SCAN run on CrWSb4 [I422] finished: net magnetization = 0.53 μ_B/atom
r²SCAN+D3(BJ) run on rhombohedral MgTl2S4 [R-3m, no. 166] finished: minimum optical phonon frequency ω_min at the Γ point (imaginary modes negative) = 21.90 cm⁻¹
r²SCAN run on CuAu-ordered AlGaN2, 1 + 1 superlattice finished: volume per atom = 10.9 A^3/atom
r²SCAN run on orthorhombic Ti2V3 [Fmmm, no. 69] finished: minimum optical phonon frequency ω_min at the Γ point (imaginary modes negative) = -27.24 cm⁻¹